Computed values

PBEsol with a finer k-mesh on r2SCAN+rVV10 geometries run on slab of hexagonal wurtzite AlN(0001) in contact on both sides with the (0001) surface of short-circuited ruthenium electrodes, 8 cation planes thick, hcp Ru strained to fit the film, abrupt single-domain model, with 1/3 N added for each outermost cation at its top interface, polarized away from the top interface (remark: not checked against measurements; includes any change in the interface's reconstruction) finished: ΔE vs. the stoichiometric interface (ref. N₂, 0 K, uncorrected) = 0.50 eV per N added